Simulation summary

Si(100)-(2×1):Cl with one Cl on each dimer atom, etch step (*Si)2SiCl2 + Cl2(g) → (*Si)SiCl3 + *SiCl (Cl2 breaking the Si-Si back bond; once the site has reacted with 1 Cl2), 1.18 nm² cell
functional: RPBE//r2SCAN+rVV10
remark: not checked against measurements; includes the strain of a crowded layer
adsorption energy before reaction (negative if bound): 0.14 eV
reaction energy (from the separated reactants to the product): -1.48 eV

α-cristobalite SiO₂(101) with 4.9 single Si-OH groups per nm², reaction O-Mo(NtBu)2(NMe2)* + H → O-Mo(NtBu)2(NMeCH2)* + H2 (hydrogen abstraction by a radical; following O-H* + Mo(NtBu)2(NMe2)2 → O-Mo(NtBu)2(NMe2)* + HNMe2; the grafted Mo is bonded to one O of the surface), 1.63 nm² cell
functional: HSE06-D3(BJ)//r2SCAN+rVV10
remark: not checked against measurements
adsorption energy before reaction (negative if bound): 0.05 eV
reaction energy (from the separated reactants to the separated products): -0.64 eV
reaction energy (from the separated reactants to the adsorbed products, before desorption): -0.71 eV
desorption energy of the gaseous product: 0.07 eV